Computed values

1. N-site vacancy defect within a 180° ferroelectric domain wall lying in the (101̄0) plane of wurtzite AlN, the zigzag inversion boundary IDB*, at -2% biaxial strain across the polar axis, charge +1, one defect per 92 Å² of wall, wall moving held flat: r2SCAN on r2SCAN+rVV10 geometries (remark: not checked against measurements; uncorrected for its images' field, which can attract the wall) migration barrier for the domain-wall step through the defect, easier direction 3.243 eV, barrier to the wall stepping through the defect in the less favourable direction 3.555 eV, overall energy barrier for the domain wall to pass the defect, easier direction 4.079 eV, overall activation energy for the domain wall to cross the defect, harder direction 4.089 eV
2. Hf substituting for Al at the 180° domain wall on (213̄0) in wurtzite AlN, an IDB* with a kink every 2½ cells, whose step moves those kinks, charge +1, one defect per 82 Å² of wall: r2SCAN+rVV10 (remark: not checked against measurements; uncorrected for its images' field, which can attract the wall) migration barrier for the domain-wall step through the defect, easier direction 0.751 eV, barrier to the wall stepping through the defect in the less favourable direction 0.760 eV, overall energy barrier for the domain wall to pass the defect, easier direction 1.081 eV, overall activation energy for the domain wall to cross the defect, harder direction 1.087 eV
3. Sc substituting for Al at the 180° domain wall on (112̄0) in wurtzite AlN, the armchair inversion boundary, charge 0, one defect per 107 Å² of wall, wall moving held flat: HSE06 on r2SCAN+rVV10 geometries (remark: not checked against measurements) migration barrier for the domain-wall step through the defect, easier direction 1.854 eV, barrier to the wall stepping through the defect in the less favourable direction 1.854 eV, overall energy barrier for the domain wall to pass the defect, easier direction 2.087 eV, overall activation energy for the domain wall to cross the defect, harder direction 2.088 eV, domain-wall motion barrier without the defect, for the same wall area 2.017 eV
4. O vacancy at the 180° domain wall on (010) in polar orthorhombic (Pca2₁) HfO₂, with the tetragonal pattern reversed and the polar layers in register, which is locally Pbca, charge 0, defect at (0.25, 0.25, 0.25) of the non-polar parent's cell, 4-fold O site, one defect per 53 Å² of wall, wall moving with oxygen staying in its cation tetrahedron: r2SCAN+rVV10 (remark: not checked against measurements) migration barrier for the domain-wall step through the defect, easier direction 2.116 eV, barrier to the wall stepping through the defect in the less favourable direction 2.117 eV, overall energy barrier for the domain wall to pass the defect, easier direction 2.138 eV, overall activation energy for the domain wall to cross the defect, harder direction 2.144 eV, domain-wall motion barrier without the defect, for the same wall area 2.124 eV
5. zirconium substituted on the hafnium site at the 180° domain wall on (010) in ferroelectric Pca2_1 HfO₂, with the tetragonal pattern kept and the polar layers in register, at -1% biaxial strain across the polar axis, charge 0, defect at (0, 0, 0) of the non-polar parent's cell, one defect per 53 Å² of wall, wall moving with oxygen staying in its cation tetrahedron: r2SCAN+rVV10 (remark: not checked against measurements) migration barrier for the domain-wall step through the defect, easier direction 0.165 eV, barrier to the wall stepping through the defect in the less favourable direction 0.205 eV, overall energy barrier for the domain wall to pass the defect, easier direction 0.247 eV, overall activation energy for the domain wall to cross the defect, harder direction 0.252 eV, domain-wall motion barrier without the defect, for the same wall area 0.213 eV
6. C in place of N at the 180° domain wall on (10-10) in wurtzite AlN, the zigzag inversion boundary IDB*, at -2% biaxial strain across the polar axis, charge -1, one defect per 92 Å² of wall, wall moving held flat: HSE06 on r2SCAN+rVV10 geometries (remark: not checked against measurements; uncorrected for its images' field, which can attract the wall) migration barrier for the domain-wall step through the defect, easier direction 3.533 eV, barrier to the wall stepping through the defect in the less favourable direction 3.703 eV, overall energy barrier for the domain wall to pass the defect, easier direction 3.842 eV, overall activation energy for the domain wall to cross the defect, harder direction 3.859 eV
7. Sc-for-Al and O-for-N co-substitution pair at the (101̄0) 180° domain wall of wurtzite-structure AlN, the zigzag inversion boundary IDB*, charge +1, defect at (0.333, 0.667, 0) and (0.333, 0.667, -0.5) of the non-polar parent's cell, one defect per 93 Å² of wall, wall moving held flat: r2SCAN on r2SCAN+rVV10 geometries (remark: not checked against measurements; uncorrected for its images' field, which can attract the wall) migration barrier for the domain-wall step through the defect, easier direction 3.260 eV, barrier to the wall stepping through the defect in the less favourable direction 3.448 eV, overall energy barrier for the domain wall to pass the defect, easier direction 3.448 eV, overall activation energy for the domain wall to cross the defect, harder direction 3.453 eV
8. Si in place of Ga at the 180° domain wall on (21-30) in wurtzite GaN, an IDB* with a kink every 2½ cells, whose step moves those kinks, charge +1, one defect per 87 Å² of wall: LDA on r2SCAN+rVV10 geometries (remark: not checked against measurements; uncorrected for its images' field, which can attract the wall) migration barrier for the domain-wall step through the defect, easier direction 1.567 eV, barrier to the wall stepping through the defect in the less favourable direction 1.569 eV, overall energy barrier for the domain wall to pass the defect, easier direction 1.567 eV, overall activation energy for the domain wall to cross the defect, harder direction 1.629 eV
9. B in place of Ga at the 180° domain wall on (10-10) in wurtzite GaN, the zigzag inversion boundary IDB*, charge 0, one defect per 99 Å² of wall, wall moving held flat: r2SCAN on r2SCAN+rVV10 geometries (remark: not checked against measurements) migration barrier for the domain-wall step through the defect, easier direction 3.167 eV, barrier to the wall stepping through the defect in the less favourable direction 3.179 eV, overall energy barrier for the domain wall to pass the defect, easier direction 3.599 eV, overall activation energy for the domain wall to cross the defect, harder direction 3.599 eV, domain-wall motion barrier without the defect, for the same wall area 3.418 eV
10. silicon substituted on the hafnium site at the 180° domain wall on (010) in ferroelectric Pca2_1 HfO₂, with the tetragonal pattern reversed and the polar layers in register, which is locally Pbca, charge 0, defect at (0, 0, 0) of the non-polar parent's cell, one defect per 53 Å² of wall, wall moving with oxygen crossing the cation plane: HSE06 on r2SCAN+rVV10 geometries (remark: not checked against measurements) migration barrier for the domain-wall step through the defect, easier direction 0.461 eV, barrier to the wall stepping through the defect in the less favourable direction 0.916 eV, overall energy barrier for the domain wall to pass the defect, easier direction 1.343 eV, overall activation energy for the domain wall to cross the defect, harder direction 1.349 eV, domain-wall motion barrier without the defect, for the same wall area 0.930 eV
11. Gd in place of Hf at the 180° domain wall on (100) in polar orthorhombic (Pca21) Hf0.5Zr0.5O2, with the tetragonal pattern reversed and the polar layers in register, cations ordered in planes that alternate along c, charge -1, defect at (0, 0, 0) of the non-polar parent's cell, one defect per 51 Å² of wall, wall moving with oxygen crossing the cation plane: LDA on r2SCAN+rVV10 geometries (remark: not checked against measurements; uncorrected for its images' field, which can attract the wall) migration barrier for the domain-wall step through the defect, easier direction 0.012 eV, barrier to the wall stepping through the defect in the less favourable direction 0.180 eV, overall energy barrier for the domain wall to pass the defect, easier direction 0.336 eV, overall activation energy for the domain wall to cross the defect, harder direction 0.339 eV
12. W in place of Hf at the 180° domain wall on (010) in polar orthorhombic (Pca21) Hf0.5Zr0.5O2, with the tetragonal pattern reversed and the polar layers in register, which is locally Pbca, cations ordered in planes that alternate along c, charge +2, defect at (0, 0, 0) of the non-polar parent's cell, one defect per 53 Å² of wall, wall moving with oxygen crossing the cation plane: HSE06 on r2SCAN+rVV10 geometries (remark: not checked against measurements; uncorrected for its images' field, which can attract the wall) migration barrier for the domain-wall step through the defect, easier direction 0.961 eV, barrier to the wall stepping through the defect in the less favourable direction 1.029 eV, overall energy barrier for the domain wall to pass the defect, easier direction 1.189 eV, overall activation energy for the domain wall to cross the defect, harder direction 1.189 eV